Computed values

| Crystal | Case | Functional | Remark | Stable charge with the Fermi level at the VBM of monoclinic ZrO2 [e] | Stable charge with the Fermi level at the CBM of monoclinic ZrO2 [e] |
|---|---|---|---|---|---|
| H interstitial defect in the vicinity of the monoclinic ZrO₂(001)/a-SiO₂ interface | depth of 0.1 Å in amorphous SiO₂ from interface 1, 1 O neighbor(s) in charge state +1, 1 Si and 1 Zr neighbor(s) in charge state -1 | DFT-r2SCAN | one site in one model; shallow levels aren't counted | 1 | -1 |